Calculations on Hf3AlC (Cmcm) with DFT (r2SCAN) yield a MCIA on 4H-SiC(0001) (mismatch ≤ 2%) of 156 Å² and a misfit strain for the best simple match to 4H-SiC(0001) of 12.1 %.